Computed values

surface dissociation step Al(C2H5)Cl* + * → Al(C2H5)* + Cl* on Al/Rh-terminated RhAl(110) by rev-vdW-DF2 -> Al-Cl distance in the transition state (breaking bond) 2.74 Å, magnitude of the transition state's imaginary frequency (rigid slab) 73 cm-1, net Bader charge on the adsorbate in the transition state 0.40 e, zero-point correction to the forward barrier -0.01 eV
Co (space group Fm-3m), C trapped at a vacancy, ferromagnetic, C next to 5 Co, including the vacancy's formation, C taken from diamond by r2SCAN on rescaled RPBE geometries (remark: not checked against measurements; this functional tends to overestimate metals' moments) -> solution energy (without zero-point energy) 2.96 eV
amorphous SiO2 with 4.1 OH per nm², band of the Si-O stretch of OH bonded to Si (mixed with the motion of the slab's own bonds; bend of OH bonded to Si; one mode per cell) at the reacting site after the step O-H* + SiHCl3 → O-SiHCl2* + HCl, 1.5 nm² cell by rev-vdW-DF2 (remark: one small patch, and a learned potential made the glass; the product may have lower forms) -> mean length of the stretching bonds 1.641 Å
TaN (tantalum(III) nitride) (space group P-6m2), free-standing [2-1-10] nanowire (d = 0.43 nm), 4 atoms per repeat, as Ta2N2 by DFT (r2SCAN) -> share of the bulk's bonds lost in the ideal cut (bonds of up to 2.67 Å) 50 %, share of undercoordinated atoms in the ideal cut 100 %
[SnF(H2O)3]⁺(aq), seesaw, singlet by ωB97M-V/SMD//B3LYP-D4 with 12 explicit outer waters -> total intrinsic atomic orbital charge on the outer waters 0.42 e
an isolated pair of neutral Al and Se atoms, lowest electronic state found, relative to the separate atoms by scalar-relativistic LDA (remark: not checked against measurements) -> interaction energy (2 Å apart) -4.406 eV
BH2F* dissociation to BH2* + F* at the (321) surface of molybdenum by RPBE//rev-vdW-DF2 -> activation barrier from the adsorbed reactant 0.33 eV, energy of the transition state relative to the gas-phase reactant -1.06 eV
H2 on F-precovered Ir(111) (7.8 F/nm²), 1.03 nm² cell by RPBE//rev-vdW-DF2 (remark: the same calculation in rev-vdW-DF2 missed its lab check on clean surfaces; an adsorbed state may be short-lived) -> adsorption energy (negative if bound) -0.46 eV
the gas-phase reaction Li(Me-amd) + H2O → Li(OH) + HMe-amd, Me-amd: N,N'-dimethylacetamidinato by CCSD(T)//PBE0-D3(BJ) (remark: not checked against measurements) -> reaction enthalpy at 298 K 38.7 kJ/mol
amorphous HfO2 surface with an OH density of 6.7 nm⁻², reaction O-H* + HfCp(NMe2)3 → O-Hf(C5H5)(NMe2)2* + HNMe2 (HfCp(NMe2)3 = (cyclopentadienyl)tris(dimethylamido)hafnium) at a full inhibitor layer of 2,2,6,6-tetramethyl-3,5-heptanedione (enol) (bound by Hthd + OH* → C11H19O2* + H2O; 1.7 per nm²), less one molecule per cell,, 1.19 nm² cell by r2SCAN+rVV10 (remark: one patch of a glass that a learned potential made) -> Bader charge of the reacting O atom at the transition state -1.34 e, Bader charge of the reacting H atom at the transition state 0.61 e, Bader charge of the reacting Hf atom at the transition state 2.42 e, Bader charge of the reacting N atom at the transition state -1.24 e
La impurity replacing Hf at the 180° DW on (110) in the polar o-phase (Pca2_1) of Hf0.5Zr0.5O2, with the tetragonal pattern reversed and the polar layers in register, cations ordered in planes that alternate along c, charge -1, defect at (0.5, 0.5, 0) of the non-polar parent's cell, one defect per 74 Å² of wall, wall moving with oxygen crossing the cation plane by HSE06 on r2SCAN+rVV10 geometries (remark: not checked against measurements; depends on the cell's width; uncorrected for its images' field, which can attract the wall) -> barrier for the wall to step through the defect (easier direction) 0.188 eV, barrier for the wall to step through the defect (harder direction) 0.654 eV, highest overall climb for the wall to pass the defect (easier direction) 0.614 eV, highest overall climb for the wall to pass the defect (harder direction) 0.697 eV
rutile titanium(IV) oxide, substitutional Sn impurity at the Ti site, with the pure elements as reservoirs by rev-vdW-DF2 with HSE06 band edges (remark: not checked against measurements) -> formation energy with Fermi level in mid gap 4.66 eV, most stable charge with Fermi level in mid gap 0.00 e